According to rev-vdW-DF2, the reaction Al(iPr-amd)I2* → Al(iPr-amd)I* + I* on Al-terminated θ-CuAl2(001) (iPr-amd: N,N'-diisopropylacetamidinate) (remark: this method puts whole depositions too far uphill) has a ΔE_r (each adsorbed species calculated separately) of -0.33 eV.

At the rev-vdW-DF2//r2SCAN+rVV10 level, the reaction [C4H9O3P]H* + MoO2Cl2 → [C4H9O3P]MoO2Cl* + HCl at a full inhibitor layer of butylphosphonic acid (bound by BuPO3H2 + OH* → PC4H10O3* + H2O; 3.4 per nm²) on a-SiO₂ (4.1 OH/nm²) (A = 1.45 nm² per cell) (remark: not checked against measurements; a chelated product may be lower; one patch of a glass that a learned potential made; the slab has a lower form) shows an energy of the adsorbed products relative to the separated reactants of -0.24 eV and an energy of the separated products relative to the separated reactants of -0.15 eV.

According to rev-vdW-DF2, MoOBr(ads) → MoBr(ads) + O(ads) on the Mo(111) surface (remark: this method puts whole depositions too far uphill) has a ΔE_r (each adsorbed species calculated separately) of 0.10 eV.

At the rev-vdW-DF2 level, the elementary step CH₃CH₂C(C)(O)CHCC* + * → CH₃CH₂C(C)O* + CHCC* on Ru(101̄5) (remark: not checked against measurements) shows a ΔE_r (each adsorbed species calculated separately) of -0.47 eV.

At the optB88-vdW//rev-vdW-DF2 level, CH₂CHCCH₂(ads) → CH₂CHCCH(ads) + H(ads) on the Ir(211) surface (remark: not checked against measurements) shows a ΔE_r (each adsorbed species calculated separately) of -0.32 eV.

According to r2SCAN+rVV10, the reaction Hf-O + CH3OH → Hf-OCH3 + H-O of one molecule with one Hf-O bond in a-HfO₂ (single representative site, r(Hf–O) = 2.12 Å, 6 O on the attacked Hf, 4 Hf on the leaving O, angles to the bond 89°/102°/137°) (remark: this method missed its lab check on reaction energies; a learned potential made the glass; other bonds change too; the search is unsure in glasses with a metal; the molecule falls apart with no barrier) has a ΔE_r with respect to the isolated gas molecule and the empty glass host (exothermic if < 0) of 3.35 eV.

At the rev-vdW-DF2//r2SCAN+rVV10 level, the etch step *W + *F → WF(g) (the W is an adatom, and takes F from the terrace) on (110) surface of tungsten carrying 0.9 F per nm² on the terrace (surface area of 1.13 nm² per cell) (remark: not checked against measurements) shows a reaction energy, final state the adsorbed product in its most stable form found of -0.63 eV.

According to optB88-vdW//rev-vdW-DF2, CH₃CH₂CHCH₂(ads) → CH₃CHCHCH₂(ads) + H(ads) on the Rh(111) surface (remark: not checked against measurements) has a ΔE_r (each adsorbed species calculated separately) of -0.48 eV.

According to optB88-vdW//rev-vdW-DF2, bond scission in CH₂OH* to give CH₂* and OH* on a β-Mo₂N(001) slab terminated by Mo and N atoms (remark: not checked against measurements; the program warned about an electronic state) has a ΔE_r (each adsorbed species calculated separately) of -0.98 eV.

At the HSE06-D3(BJ)//r2SCAN+rVV10 level, the reaction Cl* + PH2(tBu) → PH(tBu)* + HCl (PH2(tBu) = (tert-butyl)phosphine) on Si(100)-(2×1):Cl with one Cl per dimer atom (A = 1.18 nm² per cell) (remark: not checked against measurements) shows an energy of the adsorbed products relative to the separated reactants of 0.15 eV, an energy of the separated products relative to the separated reactants of 0.38 eV and a product desorption energy of 0.24 eV.

At the ωB97M-V//r2SCAN+rVV10 level, the reaction Si-H* + Hf(NMe2)4 → Si-NMe2* + HfH(NMe2)3 (Hf(NMe2)4 = tetrakis(dimethylamido)hafnium) on H-covered Si₀.₅Ge₀.₅(100)-(2×1) in which both atoms of every dimer carry one H each (A = 1.22 nm² per cell) (remark: not checked against measurements; one random arrangement of the alloy) shows an energy of the separated products relative to the separated reactants of 0.28 eV.

According to RPBE//rev-vdW-DF2, CH₃CCH* → CH₃CC* + H* on the Si-terminated TaSi₂(101̄2) surface (remark: not checked against measurements) has a ΔE_r (each adsorbed species calculated separately) of 0.08 eV.